Calculated properties

At the LAK on r2SCAN geometries level, an O atom (of a hydroxyl; neighbours Ga at 2.04 Å (which has 5 O), In at 2.17 Å (5 O), In at 2.49 Å (5 O); H at 1.002 Å; 1.0 Å from the defect) at an O vacancy holding two H (charge +2; as one H on metal and a hydroxyl; the missing O was bonded to 3 In and 1 Ga; nearest metals Ga at 2.0 Å, In at 2.1 Å, In at 2.2 Å, In at 2.4 Å and In at 3.6 Å) in amorphous indium-gallium oxide (3:1 In:Ga) (remark: such values missed their lab check; a learned potential made the glass) shows a ¹⁷O C_Q of -4.73 MHz and a quadrupolar asymmetry of 0.68. According to rev-vdW-DF2, the reaction Hf(CH3O)(MeCp)2(CH3)(NH)* → Hf(CH3O)(MeCp)2(CH3)* + NH* on Hf/N-terminated HfN(100) (remark: this method missed its lab check) has an activation energy from the adsorbed reactant of 1.67 eV. According to PBEsol ΔSCF on r2SCAN+rVV10 geometries, a C atom (bonded to H, O and C, and to 2 W of the surface) of intact adsorbed butanal on clean W(110) surface (adsorbed at a surface density of 0.88 × 10¹⁴ per cm²) (remark: its lab check passed, but had no case like this) has a C 1s core-level binding energy relative to E_F (calibrated against one experimental peak) of 285.88 eV. At the LAK on r2SCAN geometries level, an O atom (bonded to 1 In, 1 Ga and 1 Zn; to 1 In, 1 Ga and 2 Zn without the defect; 2.77 Å from the defect) at an O vacancy holding one H (charge +1; as H on metal; the missing O was bonded to 1 In, 2 Ga and 1 Zn; nearest metals Ga at 1.8 Å, In at 2.0 Å, Ga at 2.6 Å, Zn at 3.1 Å and Ga at 3.2 Å) in a-In–Ga–Zn–O with cation ratio In:Ga:Zn = 3:2:1 (remark: such values missed their lab check; a learned potential made the glass) shows a ¹⁷O C_Q of 4.66 MHz. At the G0W0@ωB97X-D3(BJ)//ωB97X-D3(BJ) level, gaseous SnF(OH) (name: fluoro(hydroxo)tin) shows a binding energy of occupied level 1 counted down from the HOMO, degenerate levels counted once of 10.7 eV. According to ωB97M-V/SMD//B3LYP-D4 with no outer waters, the aqueous conversion of [WO(C4H4O6)(OH)(H2O)] (distorted square pyramidal, doublet, ligand bound by 1 alcohol O and 1 carboxyl O, protonated at alcohol O and carboxyl O) to [WO(C4H5O6)(OH)2(H2O)2] (octahedral, doublet, ligand bound by 1 carboxyl O, protonated at alcohol O ×2 and carboxyl O) (balanced by liquid water; ligand, in any protonation state: L-tartrate) (remark: not checked against measurements) has a ΔG° at 25 °C of 4.4 kJ mol⁻¹. At the TASK on r2SCAN geometries level, BAs (F-43m) at 6.25% C occupancy of the As site (2.3×10²¹ C atoms per cm³) (neutral dopants arranged periodically, fixed undoped r2SCAN cell, without spin-orbit interaction) (remark: not checked against measurements) shows an Ω_cell × rms hole–dopant matrix element M_kk′ for k and k′ 0.93 Å⁻¹ apart at 0.52 eV from the band edge of 30 eV Å³. At the HSE06 ΔSCF on r2SCAN+rVV10 geometries level, a surface Al atom (bonded to 3 N; 1.9 Å below the adsorbate-free surface's top heavy atom) beside intact adsorbed InMe3 on F/AlN(0001) at θ = 0.75 F per surface Al (adsorbed at a surface density of 1.00 × 10¹⁴ per cm²) (remark: its lab check passed, but had no case like this; the slab has an unscreened polarization field; partly dissociated, with a bond stretched by over 18%; the slab's own field lowers the top's lines by roughly 0.55 eV against the substrate's; its calibration, in a metal, may not carry over; at best metastable, as a reacted form is lower; a bond of the surface opens) shows a BE(Al 2p3/2) relative to E_vac of the surface prior to adsorption (single-line experimental calibration) of 80.68 eV. At the r2SCAN+rVV10 level, NO/hydroxylated β-Ga2O3(010) with terminal and bridging OH coverages of 5.8 and 5.8 nm⁻² respectively (0.73 intact molecules per nm²) shows a distortion energy of the surface on adsorption of 0.04 eV, a deformation energy of the adsorbate of 0.00 eV, an interaction energy of the strained adsorbate and surface in the distortion/interaction analysis of -0.41 eV, an E_ads,nl (nonlocal dispersion part of the adsorption energy) of -0.15 eV, an adsorption-induced change in zero-point energy of 0.04 eV and a maximum harmonic frequency of the adsorbate of 1930 cm-1. According to r2SCAN on HSE06 geometries, a pair made of a B substitutional and a Si substitutional in cubic diamond (carbon) (charge 0, spin 1/2, about C3v symmetry, nucleus: C with 4 C at 1.53 to 1.55 Å, 2.31 Å from the atom with the most spin, mean of 3 alike) has a Voronoi spin population of the atom of 0.043 electrons. At the RPBE//rev-vdW-DF2 level, CH3CH2I* → CH3CHI* + H* on acac-precovered Rh(111) (1.9 acac/nm²) (1.57 nm² cell, acac: acetylacetonate) (remark: the reactant is unbound in this method, so this means little) shows an activation energy from the adsorbed reactant of 1.07 eV. According to r2SCAN ΔSCF on HSE06 geometries, an O atom (bonded to 2 Si at 1.63 to 1.64 Å with an angle of 130°; 0.2 Å from the defect's centre; 3.2 Å into the amorphous Si4O5N2 from the interface) at an N vacancy (charge 0; spin moment 1 μB; 3.0 Å into the amorphous Si4O5N2 from the interface) in a stack of Si4O5N2 on Si(001) (remark: atoms' shifts narrowly missed their lab check; one small model of the interface; the mean of any spin-split line; atoms move off their sites) has an O 1s XPS peak shift toward higher binding energy from the average position inside the amorphous Si4O5N2 before the defect is introduced of -0.62 eV. According to r2SCAN meta-GGA, a freestanding 0.72-nm-thick (110)-oriented thin film of ScAl [No. 221] (3 atomic layers thick, [1-10] transport direction, T = 300 K) (remark: not checked against measurements) has a ballistic electrical conductance per unit transverse length of 5.76 G₀/nm, an area-normalized ballistic conductance of 0.624 ×10¹⁵ S/m², a ratio of ballistic conductance per cross-sectional area to that of the bulk of 1.61 and a σ/σ_bulk (same constant τ) of 1.11. According to PBEsol ΔSCF on r2SCAN+rVV10 geometries, a surface O atom (bonded to Hf, and to W of the adsorbate; 1.1 Å below the adsorbate-free surface's top heavy atom) beside intact adsorbed WCl6 on a-HfO2 with OH coverage of 6.7 nm⁻² (adsorbed at a surface density of 0.84 × 10¹⁴ per cm²) (remark: its lab check passed, but had no case like this; one small patch, and a learned potential made the glass; at best metastable, as a reacted form is lower; a bond of the surface opens) has a BE(O 1s) relative to E_vac of the surface prior to adsorption (single-line experimental calibration) of 535.53 eV and an O 1s relative binding energy (substrate line set to zero) of 1.02 eV. At the RPBE + harmonic transition-state theory on rescaled r2SCAN geometries and vibrations level, B migration by the interstitial mechanism in Ti2N [P42/mnm] (in the fastest direction, along [001], under 1 bar each of B2H6 and H2, as if the solution stayed dilute and no compound formed) (remark: not checked against measurements; one saddle of the network is mostly a move of host atoms, with an assumed prefactor) shows a log10 P (permeability in atoms/m/s, T = 100 °C) of 12.8. At the r2SCAN on HSE06 geometries level, a pair made of a C atom occupying an O lattice site and a S atom occupying an O lattice site in low quartz (silicon dioxide) (charge +1, spin 1/2, about C1 symmetry, nucleus: Si with 3 O at 1.60 to 1.64 Å and 1 C at 1.86 Å, 1.86 Å from the atom with the most spin) shows a Voronoi spin population of the atom of 0.010 electrons.